Formula; Symmetry; Theory; Result
wurtzite-derived Zn3MoN4; -; r2SCAN; bulk modulus 160 GPa
Be4WO7; F-43m, No. 216; r2SCAN; volume 9.1 Å³/atom